Simulation summary

SevenNet-0 (machine-learned potential) run on tetragonal VPd2Au (space group No. 123) finished: minimum optical phonon frequency ω_min at the Γ point (imaginary modes negative) = 73.55 cm^-1
MEAM (force field) run on VPd3 (space group Pm-3m), +0.75% uniaxial strain along [111] (remark: not the ground state; without LO-TO splitting) finished: highest optical phonon frequency at Γ = 257 cm^-1
DFT-r2SCAN run on orthorhombic La2Y2O4TeSe (space group No. 38), +2% biaxial strain in (001), no Poisson relaxation finished: ⟨d_NN⟩ = 2.532 Å, shortest bond length from Y to its first coordination sphere = 2.262 Å, distance from Y to its farthest first-shell neighbor = 2.262 Å
DFT-r2SCAN run on orthorhombic Zr4C3O (space group No. 65) finished: electron-phonon coupling strength λ = 0.396, average distance an electron travels between collisions at 300 K = 9.224 nm
rSCAN run on tetragonal SrTiPt2In (space group No. 119), using the SrTiPt2Al cell parameters finished: density of states within about 0.2 eV of the Fermi energy = 0.931 states/eV per atom
HSE12 run on tetragonal CrCu2Pd (space group No. 123) (remark: without LO-TO splitting) finished: highest optical phonon frequency at Γ = 239 cm^-1
WC run on monoclinic CsAuF5 (space group No. 12) finished: density of states within about 0.2 eV of the Fermi energy = 0.059 states/eV per atom
DFT-HSE06 run on orthorhombic YScAg2S4 (space group No. 35) finished: crystallographic density D_x = 4.821 g/cm3, ⟨d_NN⟩ = 2.592 Å, length of lattice vector a = 9.095 Å, cell parameter along the b axis = 9.130 Å, cell parameter along the c axis = 3.964 Å, mean nearest-neighbour (NN) distance of yttrium for a coordination number of 6 = 2.769 Å
MACE-MPA-0 (machine-learned potential) run on orthorhombic SrMg2Au (space group No. 63) finished: formation energy from the elements = -0.48 eV per atom
DFT-r2SCAN run on Hf2CuGa (space group Fm-3m) (remark: doubtful) finished: mean magnitude of the group velocity on the Fermi surface = 3.147 10⁵ m/s
MS1 run on cubic NaAg3ZrSe4 (space group No. 215) finished: electron effective mass = 0.28 m₀
DFT-PBEsol run on monoclinic ZnCdSn3O8 (space group No. 8), +0.5% uniaxial strain parallel to [010] (remark: without LO-TO splitting) finished: highest optical phonon frequency at Γ = 647 cm^-1